Computed values

Cs₂NaInBr₂Cl₄ in I4/mmm was studied in DFT (PBEsol) (remark: doubtful: the cell and its end members may not have kept one structure), where its formation energy referenced to the Fm3̄m phases of Cs₂NaInCl₆ and Cs₂NaInBr₆ equals 4.883 meV per atom.
Cs₂NaInBr₃Cl₃ in Fmm2 was studied in DFT (r2SCAN) (remark: doubtful: the cell and its end members may not have kept one structure), where its formation energy referenced to the Fm3̄m phases of Cs₂NaInCl₆ and Cs₂NaInBr₆ equals 5.234 meV per atom.